Computed values

| compound | space group | system | theory | remark | result |
|---|---|---|---|---|---|
| CHf | Fm-3m, #225 | Mn diffusing by the vacancy mechanism, on Hf's site, paired with a vacancy of Hf, rich limits set by the pure elements or spontaneous vacancies, ignoring other compounds | RPBE on r2SCAN geometries | the same calculation in r2SCAN missed its lab check; a lower path may be missing; diffusion in real samples may be far faster | diffusion activation energy at the equilibrium vacancy concentration under Hf-rich conditions 10.85 eV; diffusion activation energy at the equilibrium vacancy concentration under C-rich conditions 9.73 eV |
| IrO2 | P42/mnm, #136 | Sc diffusing by the vacancy mechanism, on Ir's site, paired with a vacancy of Ir, rich limits set by the pure elements or spontaneous vacancies, ignoring other compounds | PBEsol on r2SCAN geometries | the same calculation in r2SCAN missed its lab check; diffusion in real samples may be far faster | diffusion activation energy at the equilibrium vacancy concentration under Ir-rich conditions 7.58 eV; diffusion activation energy at the equilibrium vacancy concentration under O-rich conditions 4.92 eV |
| Al3Ru2 | I4/mmm, #139 | Mg diffusing by the vacancy mechanism, on Ru's site, paired with a vacancy of Ru, rich limits set by the pure elements or spontaneous vacancies, ignoring other compounds | optB86b-vdW on r2SCAN geometries | the same calculation in r2SCAN missed its lab check; an upper bound; diffusion in real samples may be far faster | diffusion activation energy at the equilibrium vacancy concentration under Ru-rich conditions 5.09 eV; diffusion activation energy at the equilibrium vacancy concentration under Al-rich conditions 3.42 eV |
| RhAl | Pm-3m | Sn migration by the vacancy mechanism, starting from Sn on Rh's site and a vacancy of Rh, whose lowest pair has Sn moved to Al's site, rich limits set by the pure elements or spontaneous vacancies, ignoring other compounds | DFT (r2SCAN) | this method missed its lab check; may not be converged with the cell's size; an upper bound; diffusion in real samples may be far faster | diffusion activation energy at the equilibrium vacancy concentration under Rh-rich conditions 4.89 eV; diffusion activation energy at the equilibrium vacancy concentration under Al-rich conditions 3.11 eV |
| Nb | Im-3m, #229 | Sc diffusing by the vacancy mechanism, on Nb's site, paired with a vacancy of Nb | PBEsol on r2SCAN geometries | the same calculation in r2SCAN missed its lab check on differences between solutes | activation energy of diffusion with equilibrium vacancies 3.03 eV; E_a for diffusion at constant c_v 0.17 eV |
| AlOs | Pm-3m, #221 | Ga diffusing by the vacancy mechanism, on Os's site, paired with a vacancy of Os, rich limits set by the pure elements or spontaneous vacancies, ignoring other compounds | RPBE on r2SCAN geometries | the same calculation in r2SCAN missed its lab check; an upper bound; diffusion in real samples may be far faster | diffusion activation energy at the equilibrium vacancy concentration under Os-rich conditions 3.90 eV; diffusion activation energy at the equilibrium vacancy concentration under Al-rich conditions 3.18 eV |
| Mo3Al | Pm-3n | Cu migration by the vacancy mechanism, on Mo's site, paired with a vacancy of Mo, rich limits set by the pure elements or spontaneous vacancies, ignoring other compounds | DFT (r2SCAN) | this method missed its lab check; an upper bound; diffusion in real samples may be far faster | diffusion activation energy at the equilibrium vacancy concentration under Mo-rich conditions 5.80 eV; diffusion activation energy at the equilibrium vacancy concentration under Al-rich conditions 5.46 eV |
| MoP | P-6m2, #187 | Rh diffusing by the vacancy mechanism, on Mo's site, paired with a vacancy of Mo, rich limits set by the pure elements or spontaneous vacancies, ignoring other compounds | PBEsol on r2SCAN geometries | the same calculation in r2SCAN missed its lab check; diffusion in real samples may be far faster | diffusion activation energy at the equilibrium vacancy concentration under Mo-rich conditions 6.14 eV; diffusion activation energy at the equilibrium vacancy concentration under P-rich conditions 4.62 eV |
| HfB2 | P6/mmm | Mo migration by the vacancy mechanism, on Hf's site, paired with a vacancy of Hf, rich limits set by the pure elements or spontaneous vacancies, ignoring other compounds | DFT (r2SCAN) | this method missed its lab check; may not be converged with the cell's size; a lower path may be missing; diffusion in real samples may be far faster | diffusion activation energy at the equilibrium vacancy concentration under Hf-rich conditions 10.66 eV; diffusion activation energy at the equilibrium vacancy concentration under B-rich conditions 7.45 eV |
| ZrSi2 | Cmcm | Au migration by the vacancy mechanism, on Zr's site, paired with a vacancy of Zr, axes c < a < b, rich limits set by the pure elements or spontaneous vacancies, ignoring other compounds | RPBE on r2SCAN geometries | the same calculation in r2SCAN missed its lab check; diffusion in real samples may be far faster | diffusion activation energy at the equilibrium vacancy concentration under Zr-rich conditions 6.36 eV; diffusion activation energy at the equilibrium vacancy concentration under Si-rich conditions 4.70 eV |
| Al3Ni2 | P-3m1, #164 | Cr diffusing by the vacancy mechanism, on Al's site, paired with a vacancy of Al, rich limits set by the pure elements or spontaneous vacancies, ignoring other compounds | optB86b-vdW on r2SCAN geometries | the same calculation in r2SCAN missed its lab check; an upper bound; diffusion in real samples may be far faster | diffusion activation energy at the equilibrium vacancy concentration under Ni-rich conditions 2.48 eV; diffusion activation energy at the equilibrium vacancy concentration under Al-rich conditions 3.51 eV |
| C2SiTi3 | P63/mmc, #194 | Ir diffusing by the vacancy mechanism, on Si's site, paired with a vacancy of Si | PBEsol on r2SCAN geometries | the same calculation in r2SCAN missed its lab check; diffusion in real samples may be far faster | Q with thermal equilibrium vacancies (relative to bulk Si) 3.14 eV |
| W | Pm-3n | Rh migration by the vacancy mechanism, on W's site, paired with a vacancy of W | RPBE on r2SCAN geometries | the same calculation in r2SCAN missed its lab check on differences between solutes | activation energy of diffusion with equilibrium vacancies 6.33 eV; E_a for diffusion at constant c_v 2.86 eV |
| NTa | P-62m, #189 | La diffusing by the vacancy mechanism, on Ta's site, paired with a vacancy of Ta, rich limits set by the pure elements or spontaneous vacancies, ignoring other compounds | optB86b-vdW on r2SCAN geometries | the same calculation in r2SCAN missed its lab check; may not be converged with the cell's size; a structure wasn't relaxed in its final electronic state; diffusion in real samples may be far faster | diffusion activation energy at the equilibrium vacancy concentration under Ta-rich conditions 7.57 eV; diffusion activation energy at the equilibrium vacancy concentration under N-rich conditions 4.89 eV |
| Ni3Si | Pm-3m, #221 | Ru diffusing by the vacancy mechanism, on Ni's site, paired with a vacancy of Ni, rich limits set by the pure elements or spontaneous vacancies, ignoring other compounds | optB86b-vdW on r2SCAN geometries | the same calculation in r2SCAN missed its lab check; an upper bound; diffusion in real samples may be far faster | diffusion activation energy at the equilibrium vacancy concentration under Ni-rich conditions 2.56 eV; diffusion activation energy at the equilibrium vacancy concentration under Si-rich conditions 1.95 eV |
| TiB2 | P6/mmm | Li migration by the vacancy mechanism, on Ti's site, paired with a vacancy of Ti, rich limits set by the pure elements or spontaneous vacancies, ignoring other compounds | DFT (r2SCAN) | this method missed its lab check; may not be converged with the cell's size; diffusion in real samples may be far faster | diffusion activation energy at the equilibrium vacancy concentration under Ti-rich conditions 10.62 eV; diffusion activation energy at the equilibrium vacancy concentration under B-rich conditions 7.26 eV |
| NbAl3 | I4/mmm | Ni migration by the vacancy mechanism, on Al's site, paired with a vacancy of Al, rich limits set by the pure elements or spontaneous vacancies, ignoring other compounds | PBEsol on r2SCAN geometries | the same calculation in r2SCAN missed its lab check; diffusion in real samples may be far faster | diffusion activation energy at the equilibrium vacancy concentration under Nb-rich conditions 3.74 eV; diffusion activation energy at the equilibrium vacancy concentration under Al-rich conditions 4.31 eV |
| Rh | Fm-3m | Os migration by the vacancy mechanism, on Rh's site, paired with a vacancy of Rh | DFT (r2SCAN) | this method missed its lab check on differences between solutes | activation energy of diffusion with equilibrium vacancies 4.41 eV; E_a for diffusion at constant c_v 2.56 eV |
| CW2 | P-31m, #162 | Fe diffusing by the vacancy mechanism, on W's site, paired with a vacancy of W, rich limits set by the pure elements or spontaneous vacancies, ignoring other compounds | optB86b-vdW on r2SCAN geometries | the same calculation in r2SCAN missed its lab check; diffusion in real samples may be far faster | diffusion activation energy at the equilibrium vacancy concentration under W-rich conditions 4.06 eV; diffusion activation energy at the equilibrium vacancy concentration under C-rich conditions 3.98 eV |
| B2Zr | P6/mmm, #191 | Mn diffusing by the vacancy mechanism, on Zr's site, paired with a vacancy of Zr, rich limits set by the pure elements or spontaneous vacancies, ignoring other compounds | optB86b-vdW on r2SCAN geometries | the same calculation in r2SCAN missed its lab check; may not be converged with the cell's size; diffusion in real samples may be far faster | diffusion activation energy at the equilibrium vacancy concentration under Zr-rich conditions 10.26 eV; diffusion activation energy at the equilibrium vacancy concentration under B-rich conditions 7.10 eV |
| Al3Sc | Pm-3m | Ca migration by the vacancy mechanism, on Al's site, paired with a vacancy of Al, rich limits set by the pure elements or spontaneous vacancies, ignoring other compounds | optB86b-vdW on r2SCAN geometries | the same calculation in r2SCAN missed its lab check; diffusion in real samples may be far faster | diffusion activation energy at the equilibrium vacancy concentration under Al-rich conditions 2.31 eV; diffusion activation energy at the equilibrium vacancy concentration under Sc-rich conditions 1.67 eV |
| Pd2Si | P-62m, #189 | Os diffusing by the vacancy mechanism, on Pd's site, paired with a vacancy of Pd, rich limits set by the pure elements or spontaneous vacancies, ignoring other compounds | RPBE on r2SCAN geometries | the same calculation in r2SCAN missed its lab check; diffusion in real samples may be far faster | diffusion activation energy at the equilibrium vacancy concentration under Pd-rich conditions 2.74 eV; diffusion activation energy at the equilibrium vacancy concentration under Si-rich conditions 1.75 eV |
| ScAl | Pm-3m | Co migration by the vacancy mechanism, on Al's site, paired with a vacancy of Al, rich limits set by the pure elements or spontaneous vacancies, ignoring other compounds | optB86b-vdW on r2SCAN geometries | the same calculation in r2SCAN missed its lab check; the whole cell distorts, so it may depend on the cell's size; an upper bound; diffusion in real samples may be far faster | diffusion activation energy at the equilibrium vacancy concentration under Sc-rich conditions 2.81 eV; diffusion activation energy at the equilibrium vacancy concentration under Al-rich conditions 3.76 eV |
| Os | P63/mmc | Sc migration by the vacancy mechanism, on Os's site, paired with a vacancy of Os | PBEsol on r2SCAN geometries | the same calculation in r2SCAN missed its lab check on differences between solutes | activation energy of diffusion with equilibrium vacancies 6.27 eV; E_a for diffusion at constant c_v 2.79 eV |
| Ti5Si3 | P63/mcm | Nb migration by the vacancy mechanism, on Ti's site, paired with a vacancy of Ti, rich limits set by the pure elements or spontaneous vacancies, ignoring other compounds | DFT (r2SCAN) | this method missed its lab check; diffusion in real samples may be far faster | diffusion activation energy at the equilibrium vacancy concentration under Ti-rich conditions 6.01 eV; diffusion activation energy at the equilibrium vacancy concentration under Si-rich conditions 4.71 eV |